Computed values

PBEsol predicts that Ag2NiGaF8 (space group No. 65) has a bulk modulus K of 70 GPa.
r2SCAN predicts that Hf4Ni7PdSn4 (space group No. 215) has a volume per atom of 15 A^3/atom.